[r2SCAN+rVV10] TaHgS₂ (P6₃/mmc): density = 8.64 g/cc, energy above the convex hull of competing phases = 27 meV atom⁻¹, crystal binding energy relative to isolated atoms = 4.71 eV/atom, D(E_F) = 0.57 per eV per atom
[DD-RSH-CAM with spin-orbit coupling] SnB2O3F2 (P31m): calculated E_g^dir − E_g (DD-RSH-CAM) = 0.21 eV
[r2SCAN] ZnBeF4 (Cmcm): formation enthalpy = -3.0 eV/atom
[r2SCAN] CaIn7Sn (Cm): crystal binding energy relative to isolated atoms = 2.63 eV/atom
[PBEsol] rock-salt zirconium monophosphide: logarithmic average phonon frequency ω_log = 17.9 meV, London penetration depth λ_L in the clean limit = 38 nm, ξ_0 (clean limit) = 176 nm, superconducting gap variation over the Fermi surface = 62 %, λ⟨ω²⟩ = 324 meV², thermodynamic critical field H_c at 0 K = 37 mT
[r2SCAN+D4] ScSF (Pmmn): total (electronic + ionic) dielectric constant = 12
[r2SCAN] Ga₂TiGe (I4̄m2): density = 6.93 g/cc, crystal binding energy relative to isolated atoms = 3.85 eV/atom, D(E_F) = 0.218 per eV per atom
[r2SCAN+rVV10] β-TeI (C2/m): electron density-of-states effective mass = 0.92 m0, electron effective mass in the lightest direction = 0.22 m0, maximum directional electron effective mass = 0.57 m0, CB to CB+1 separation ΔE at the CBM k-point = 0.24 eV, hole density-of-states effective mass = 2.04 m0, minimum eigenvalue of the hole effective-mass tensor = 0.29 m0
[r2SCAN+rVV10] Ta3O7F (Pmmn): volume per atom = 12 Å³ per atom
[HSE06] LiRbS (P4/nmm): magnetic moment per atom = 0.0 μ_B/atom
[r2SCAN] CdPb₃O₄ (P6₃/m): volume per atom = 23 Å³ per atom
[r2SCAN] zinc-blende ZnS (F4̄3m): clamped-ion permittivity ε_∞ computed with the r2SCAN functional = 5.43; vs measured: electronic permittivity 5.2 (sphalerite)